DFT-r2SCAN predicts that InGa₂Al₃P₆ (space group Cm, monoclinic) has an electron band mass of 0.28 mₑ.
DFT-PBE gives NiZn (space group C2/m) a unit-cell edge length a of 3.839 Å, a b of 3.834 Å, a cell parameter along the c axis of 3.288 Å, a density of 8.514 g cm⁻³, a mean nearest-neighbour distance of 2.525 Å and a mean interatomic distance between zinc and its 12 nearest neighbouring atoms of 2.589 Å.
DFT-PBEsol gives the (100) surface of Li₂Au₅ (space group C2/m, monoclinic) (9.4-Å-thick slab) a work function of 4.12 eV.
r2SCAN+rVV10 predicts that MgIrAl₂ (space group Fm3̄m, cubic) (remark: doubtful) has a N(E) within ~0.4 eV of EF of 0.225 states/eV per atom.